First-principles data

At the LAK ΔSCF on r2SCAN geometries level, a hydroxyl's O at interstitial H (charge +1) in amorphous In-Ga-Zn oxide (In:Ga:Zn = 1:1:4) (remark: a learned potential made the glass; most sites include a lasting rearrangement of the glass) shows a scatter (1σ) of the core-level O 1s binding-energy shift (over 23 sites) of 0.48 eV.
According to LAK ΔSCF on r2SCAN geometries, the O atom (of those within 4 Å) whose 1s level changes most at an O vacancy holding one H (charge +1) in non-crystalline In-Ga oxide of metal composition In:Ga = 1:5 (remark: not checked against measurements; a learned potential made the glass; some sites aren't minima in HSE06; some sites include a lasting rearrangement of the glass) has a scatter (1σ) of the core-level O 1s binding-energy shift (over 24 sites) of 0.33 eV.